crystal & symmetry & case & method & remark & result \\
\hline
gaseous Ta(NEt)F3⁻ & - & doublet, anion of: (ethylimido)trifluorotantalum & ωB97X-D3(BJ) & - & lowest Hirshfeld spin population on one F atom 0.03; highest Hirshfeld spin population on one F atom 0.04 \\
O vacancy with added NH near the interface of amorphous HfO$_2$ on amorphous In$_2$O$_3$ & - & 5.4 Å deep in a-HfO$_2$, measured from interface 1 & HSE & one site in one model; shallow levels aren't counted; the passivant doesn't stay bonded at the defect; a nearby site is lower; a lower state of another sort isn't counted; includes a wider rearrangement of the stack & stable charge with the Fermi level at the VBM of amorphous In2O3 4 e; stable charge with the Fermi level at the CBM of amorphous In2O3 0.00 e \\
MgSr & Pm$\bar{3}$m & cell and coordinates from the r²SCAN meta-GGA & HSE & - & mean Fermi velocity 7.32 ×10⁵ m/s \\
α-In$_2$Se$_3$ homobilayer in the AbBcA BaCcB configuration with both tetrahedrally coordinated sides at the outer surfaces & - & under a normal load of 0.5 GPa, stacking sequence read from the bottom, uppercase = anion & DFT-LDA & not checked against measurements; a layer's own planes slip at some shifts, so it may keep its form only by symmetry & calculated band gap 0.43 eV \\
LiAl$_3$ & Pm$\bar{3}$m & anti-site disordering, degree of long-range order η = 0.00, 1 for perfect order, 0 for a random alloy & GGA-PBEsol & - & typical distance from Li to the nearest Li 2.83 Å; typical distance from Li to the nearest Al 2.80 Å; typical distance from Al to the nearest Al 2.81 Å \\
free sheet of graphene & - & one impact of a neutral 25 eV Ar atom, incident along the normal, on a line that passes 1.10 Å from C at the top and 1.11 Å from C at the top, slab at 0 K & r2SCAN molecular dynamics & not checked against measurements; one trajectory, not a mean & kinetic energy of the reflected Ar 1.60 eV; share of its energy that the reflected Ar keeps 6.4 %; exit angle of the reflected Ar (from the normal) 11 degrees; scattering angle of the reflected Ar (from its incident direction) 169 degrees \\
the gas-phase dissociative ionization e⁻ + CoClBr → CoBr⁺ + Cl + 2 e⁻ & - & - & r2SCAN-D4//ωB97X-D3(BJ) & not checked against measurements; an electronic state is unsure & thermochemical threshold energy at 0 K 12.77 eV \\
SiH$_3$OH* → SiH$_3$* + OH* on Si-terminated Mo$_3$Si(110) & - & - & harmonic transition-state theory on r2SCAN+rVV10//rev-vdW-DF2 & the same calculation in rev-vdW-DF2 missed its lab check on barriers & log10 of the forward rate constant in s⁻¹ (200 °C) 9.4; log10 of the forward rate constant in s⁻¹ (300 °C) 10.0; log10 of the forward rate constant in s⁻¹ (400 °C) 10.4; log10 of the backward rate constant in s⁻¹ (300 °C, per site at unit coverages) 11.1; log10 of the reaction probability per collision from the gas (300 °C) 0.0 \\
hcp Ru & P63/mmc & Al migration by the vacancy mechanism, path: the lowest for long-range travel, on Ru's site, paired with a vacancy of Ru & GGA-PBEsol & a rival form or path lies close; this method missed its lab check & migration barrier at a hydrostatic volume change of -1.5% 2.248 eV; migration barrier at a hydrostatic volume change of +1.5% 2.146 eV; migration barrier at -2% biaxial strain in the (001) plane 2.324 eV; migration barrier at +2% biaxial strain in the (001) plane 2.011 eV; migration barrier at -1% strain under uniaxial stress along [100] in the most favourable orientation 2.168 eV; migration barrier at +1% strain under uniaxial stress along [100] in the most favourable orientation 2.127 eV \\
isolated neutral Ba–Bi diatomic system & - & putative electronic ground state & scalar-relativistic r2SCAN & - & energy of the next electron configuration found above the lowest (1.8 Å apart) 0.57 eV; energy of the next electron configuration found above the lowest (2.6 Å apart) 0.56 eV; energy of the next electron configuration found above the lowest (2.8 Å apart) 0.09 eV \\
amorphous phase of InGaZnO$_4$ (3 K/ps quench) & - & O atom (neighbours Zn at 1.94 Å (which has 4 O), In at 2.07 Å (6 O), In at 2.10 Å (6 O)), pristine structure from quench run 3, 1 eV line broadening, absolute energy scale set by the measured peak of ZnO & r2SCAN with half a core hole & such values missed their lab check; a learned potential made the glass & onset of the O K-edge absorption (where the cross-section reaches 0.25 Mb) 531.38 eV; centroid of the O K-edge absorption (over 528 to 548 eV) 538.44 eV; peak energy of the O K-edge absorption (1st of 5 peaks) 533.3 eV; peak energy of the O K-edge absorption (2nd of 5 peaks) 537.3 eV; peak energy of the O K-edge absorption (3rd of 5 peaks) 539.5 eV; peak energy of the O K-edge absorption (4th of 5 peaks) 544.0 eV \\
gaseous GaI3 & - & name: gallium triiodide & B2GP-PLYP-D3(BJ)//ωB97X-D3(BJ) & not checked against measurements & adiabatic ionization energy 9.25 eV; adiabatic electron affinity 2.07 eV \\
polar o-Hf$_{0.5}$Zr$_{0.5}$O$_2$ with 6.25% of the cations replaced by Al and 1.56% of the O sites left vacant as compensation & - & zero pressure, single Hf$_{15}$Zr$_{15}$Al$_2$O$_{63}$ SQS realization, uniform (no nucleation or domain walls) switching through the tetragonal phase & HSE06 on r2SCAN+rVV10 geometries & the tetragonal structure is distorted & calculated band gap (at the transition state) 5.18 eV \\
isolated neutral Si–Pt diatomic system & - & collision: head-on, energy: CM frame, electronic state: lowest found & scalar-relativistic Hartree-Fock & not checked against measurements; lacks spin-orbit coupling, which matters here & distance of closest approach (at 1 eV) 1.716 Å; distance of closest approach (at 3 eV) 1.641 Å; distance of closest approach (at 10 eV) 1.488 Å; distance of closest approach (at 30 eV) 1.292 Å; distance of closest approach (at 100 eV) 1.044 Å; distance of closest approach (at 300 eV) 0.811 Å \\
gas-phase dissociation RuH2Cl2⁺ (rearranged) → RuH2Cl⁺ (rearranged) + Cl & - & - & ωB97M-V//ωB97X-D3(BJ) & not checked against measurements; a ground state's spin is unsure & dissociation energy at 0 K 2.86 eV \\
CH$_3$OH(ads) → CH$_3$O(ads) + H(ads) on Si-terminated NiSi$_2$(111) & - & - & r2SCAN+rVV10//rev-vdW-DF2 & not checked against measurements & reaction energy (each species adsorbed separately) -1.26 eV \\
one germanium atom incorporated at the ruthenium lattice site 0.2 Å below the ruthenium/silicon-terminated (110) surface of RuSi with the CsCl-type structure & - & - & rev-vdW-DF2 & this method missed its lab check on pure metals & substitution energy (Ge taken from solid Ge, Ru returned to solid Ru) 1.53 eV; segregation energy (from the like site 4.2 Å deep, negative if this site is favored) -2.49 eV \\
clean Si(100)-p(2×2) (buckled dimers) + 1.7 HCl/nm² & - & recoil ejection of Cl from the surface, 1.18 nm² slab at 0 K, outermost Cl launched along the outward normal, 1 bond to substrate Si & r2SCAN+rVV10 on r2SCAN geometries & the same calculation in r2SCAN missed its lab check on differences between elements' cohesive energies & frozen-atom removal energy (to take neutral Cl far away with every atom frozen) 4.21 eV \\
zinc-blende InP & - & nitrogen-on-phosphorus substitution & r2SCAN+rVV10 & - & Bader charge of the N atom (defect charge 0) -1.44 e \\
XeF$_2$ at the OH-terminated 4H-SiC(0001) surface, one OH per topmost Si & - & non-dissociative adsorption, θ = 1.02 nm⁻² & r2SCAN+rVV10 & an idealized termination & shortest hydrogen bond (O-H···F, from the surface's H to the acceptor) 1.95 Å; largest change in Xe-F bond length on adsorption 0.018 Å \\
gas-phase dissociation Ta(NtBu)(OH)3⁻ → Ta(OH)3 + NtBu⁻ & - & - & ωB97M-V//ωB97X-D3(BJ) & not checked against measurements; the ion is at best metastable & dissociation energy at 0 K 5.15 eV \\
β-Si$_3$N$_4$(0001) with mixed OH/NH termination (6.0 and 6.0 groups per nm², respectively) & - & MoO2Cl2 adsorbed on a full inhibitor layer of bis(dimethylamino)dimethylsilane (bound by SiMe2(NMe2)2 + H* → SiC4H12N* + C2H7N; 2.0 per nm²), 1.50 nm² periodic slab, gas held at 10 Pa & transition-state theory on rev-vdW-DF2//r2SCAN+rVV10 & not checked against measurements; the slab has a lower form; with estimated vibrations & log10 of the equilibrium fractional coverage by the intact molecule, ignoring reactions (400 °C) -10.5 \\
Ni4 cluster adsorbed on the clean ($\bar{1}$11) surface of monoclinic HfO$_2$ & - & no reaction with the surface & HSE06+D3(BJ)//r2SCAN+rVV10 & the same calculation in r2SCAN+rVV10 missed its lab check & energy of the heaped or upright form less the flat-lying form 0.41 eV \\
Cu$_2$O(100) with 5.6×10¹⁴ cm⁻² bridging OH (copper native oxide model) & - & reaction [C5H7O2]* + Ru(tmm)(CO)3 → [C5H7O2]Ru(tmm)(CO)2* + CO (Ru(tmm)(CO)3 = tricarbonyl(trimethylenemethane)ruthenium) at a full inhibitor layer of acetylacetone (enol) (bound by Hacac + OH* → C5H7O2* + H2O; 2.8 per nm²), surface cell area 1.43 nm² & optB88-vdW//r2SCAN+rVV10 & not checked against measurements & reaction energy (from the separated reactants to the adsorbed products) 0.81 eV \\